Calculated properties

With DFT-LDA, we obtain for VMoCl4 [P2/m] (remark: doubtful: it includes the strain energy of another functional's geometry) a formation enthalpy of -0.98 eV/atom.
Calculations on TaSbO5 [Amm2] with HSE06@PBE yield a calculated bandgap energy of 3.01 eV.
With DFT (r2SCAN), we obtain for ZnIn2Se4 [I-4] (+2.25% equibiaxial strain in (001)) an out-of-plane strain ε_⊥ for the (001) orientation of -2.359 %.
With PBE+D3(BJ), we obtain for TaMoSe4 [P-6m2] (+1% uniaxial strain along [11-20]) a DOS within ~0.2 eV of E_F of 0.437 states/eV per atom.